{"formula": "IrCd8Hg7Se8S8", "sg": "P1, triclinic", "xc": "r2SCAN+rVV10", "shear modulus [GPa]": 14, "Young's modulus [GPa]": 39}
{"formula": "(131)-oriented Hf6C5 surface", "sg": "C2/m, monoclinic", "xc": "r²SCAN", "remark": "on (131), O next to Hf, H to C", "adsorption energy ΔE_ads of H2O dissociated into neighboring fragments, calculated with r2SCAN [eV]": -1.78}